Calculated properties

V-Re-Mn compound V6ReMn (#65) by DFT-PBEsol → density of states N(E) averaged over approximately EF ± 0.2 eV 0.793 states/eV per atom
barium silver sodium selenide (BaAgNaSe2) (#67) by SevenNet-l3i5+D3(BJ) (machine-learned potential) (remark: without LO-TO splitting) → top zone-centre optical mode 329 cm-1
vanadium gallium germanide (V2GaGe) (#194) by DFT-PBEsol (remark: without LO-TO splitting) → top zone-centre optical mode 348 cm-1
barium hexafluoroplumbate (#148) by DFT (r2SCAN) → arithmetic mean of the Voigt and Reuss shear moduli 24.53 GPa, isotropic Young's modulus in the Voigt–Reuss–Hill (VRH) scheme 62.14 GPa, C11 85.16 GPa, C12 25.13 GPa, C13 15.90 GPa